DFT results

With PBEsol on HSE06 geometries, we obtain for a regular Si-Si bond with added H (charge -1; 1.6 Å into the Si from the interface; nearest its centre are Si at 1.0 Å, H at 1.2 Å and Si at 1.6 Å) in a stack of SiO2 on Si(001) (model 2) (remark: atoms' shifts narrowly missed their lab check; one small model of the interface) an initial-state contribution to the defect-induced Si 2p binding-energy shift of an atom 1.0 Å from the defect's center of -0.92 eV, an initial-state contribution to the defect-induced Si 2p binding-energy shift of an atom 1.6 Å from the defect's center of -0.84 eV, an initial-state contribution to the defect-induced O 1s binding-energy shift of an atom 2.4 Å from the defect's center of -0.55 eV, a defect-induced chemical shift of the oxygen 1s binding energy (initial state, one atom, lower-valued of 2 environments at 2.5 Å from the defect centre) of -0.94 eV, an initial-state O 1s core-electron binding energy shift (ΔCEBE) induced by the defect on one atom lying 2.5 Å from its centre, the higher in value of 2 classes at that radius of -0.53 eV and an initial-state contribution to the defect-induced Si 2p binding-energy shift of an atom 2.6 Å from the defect's center of -0.50 eV.